First-principles data

Crystal & Space group & System & Functional & Lowest optical phonon at the zone centre (negative if imaginary) [cm⁻¹] \\
\hline
WRe & Cmmm & -2% biaxial strain in the (100) plane & EAM (force field) & 127.0 \\
trigonal H1 Si3 & P-3m1, No. 164 & +2% (0001) biaxial strain, out-of-plane dimension fixed & rev-vdW-DF2 & 75.28 \\
cubic Cd1 Ge1 Na2 & F-43m, No. 216 & - & PET-MAD-S 1.6 (machine-learned potential) & 108.7 \\
orthorhombic Co4 Fe3 Pd4 Pt1 & Pmm2, No. 25 & - & SevenNet-0 (machine-learned potential) & 54.70 \\